Computed values

Ti₂CeSr₂O₇ [I4/mmm]
functional: r²SCAN+U
Ti–O nearest-neighbor distance: 1.95 Å
Sr–O nearest-neighbor distance: 2.46 Å
Ce–O nearest-neighbor distance: 2.70 Å